We ran PBEsol on HSE06 geometries on the N_O–N_O complex in bixbyite In2O3 (#206) (charge +2, spin 1, about C2 symmetry, nucleus: In with 4 O at 2.10 to 2.14 Å and 2 N at 2.25 Å, 2.25 Å from the atom with the most spin) and found that its e²Qq/h of ¹¹⁵In is 213 MHz and its net unpaired spin inside the atomic Voronoi polyhedron is 0.028 electrons.